Calculated properties

Task: estimate the CCSD(T)//ωB97X-D3(BJ) result for the SiHCl<sub>2</sub> + F⁻ channel of DEA to gaseous SiHFCl<sub>2</sub> (remark: not checked against measurements).
Answer: thermochemical onset at 0 K 3.35 eV

Q: What does B2GP-PLYP-D3(BJ)//ωB97X-D3(BJ) give for the WCl<sub>2</sub>(OH) + Cl⁻ channel of DEA to gaseous WCl<sub>3</sub>(OH) (remark: not checked against measurements)?
A: The thermochemical onset at 0 K is 0.32 eV.

Task: estimate the B2GP-PLYP-D3(BJ)//ωB97X-D3(BJ) result for the gas-phase dissociative electron attachment e⁻ + SiHEt → SiEt + H⁻ (remark: not checked against measurements).
Answer: thermochemical onset at 0 K 2.57 eV

Task: estimate the r2SCAN-D4//ωB97X-D3(BJ) result for the gas-phase ion-pair formation e⁻ + ZnMe(SiCl3) → Zn(SiCl3)⁺ + CH3⁻ + e⁻ (remark: not checked against measurements).
Answer: thermochemical onset at 0 K 10.32 eV